thermal ALD of Ru on Ru(0001) from Ru(cod)(CO)3, then O2, then CH3OH, doses: 10 Pa for 2 s then 100 Pa for 10 s then 100 Pa for 10 s, with 5 s purges, cod: 1,5-cyclooctadiene | a mean-field microkinetic model on optB88-vdW//rev-vdW-DF2 (worse than guessing on published processes) (remark: this model missed its lab check; the model has no sink for the precursor's carbon, so any that stays limits growth; self-limited growth) | net per-cycle Ru growth at 400 °C 1.4 atoms/nm²